SiGe (F-43m), recoiling Ge atom, bonded to 4 Si, 144-atom cell at 0 K, kicked along [-0.08 -1 -0.75], 33° from pointing at a bonded neighbour, on a line that passes 0.6 Å from the Ge atom 3.9 Å ahead | r²SCAN molecular dynamics (remark: not checked against measurements; the atoms were still rearranging at a trajectory's end) | stored energy of the relaxed damage for a recoil energy of 51.4 eV: 8.63 eV
Si<sub>3</sub>N<sub>4</sub>, recoiling N atom, β-Si3N4 structure, on a threefold axis, bonded to 3 Si, 182-atom cell at 0 K, kicked along [-0.81 1 -0.19 -0.42], 18° from pointing at a bonded neighbour, on a line that passes 0.6 Å from the Si atom 1.6 Å ahead | r²SCAN molecular dynamics (remark: not checked against measurements) | stored energy of the relaxed damage for a recoil energy of 32.6 eV: 9.64 eV | stored energy of the relaxed damage for a recoil energy of 35.7 eV: 9.64 eV
HfO<sub>2</sub>, recoiling O atom, monoclinic baddeleyite structure, axes a < b < c, β = 99°, bonded to 4 Hf, 192-atom cell at 0 K, kicked along [0.17 -1 0.28], 30° from pointing at a bonded neighbour, on a line that passes 1.1 Å from the Hf atom 1.9 Å ahead, one trajectory after a recoil of 35.7 eV | RPBE on r²SCAN geometries (remark: not checked against measurements) | excess energy of the relaxed damaged cell over the undamaged cell: 5.46 eV
Al2O3, recoiling Al atom, corundum structure, bonded to 6 O, 190-atom cell at 0 K, kicked about 3° off the line of one of its bonds, away from that neighbour, 14° from pointing at a bonded neighbour, 61° from the c axis, on a line that passes 0.5 Å from the O atom 1.9 Å ahead, one trajectory after a recoil of 29.7 eV | PBEsol on r²SCAN geometries (remark: not checked against measurements) | excess energy of the relaxed damaged cell over the undamaged cell: 10.60 eV
SiC (P6<sub>3</sub>mc), recoiling C atom, 4H, [0.59 -1 0.41 -0.04] PKA from one of the symmetry-inequivalent sites, CN = 4 (Si), 192-atom box, 0 K, E<sub>PKA</sub> = 29.7 eV, 34° off a NN direction, impact parameter b = 0.4 Å for C at 3.0 Å downrange, single run | PBEsol on r²SCAN geometries (remark: not checked against measurements) | excess energy of the relaxed damaged cell over the undamaged cell: 10.78 eV
AlN (P6<sub>3</sub>mc), recoiling Al atom, wurtzite lattice, 4 N nearest neighbours, simulation cell of 192 atoms at 0 K, initial velocity at roughly 3° to [11-20] and 33° to the direction towards a bonded neighbour, along a line passing 0.2 Å from the Al atom 3.1 Å in front, a single 61.6 eV recoil event | HSE06 on r²SCAN geometries (remark: not checked against measurements) | excess energy of the relaxed damaged cell over the undamaged cell: 9.25 eV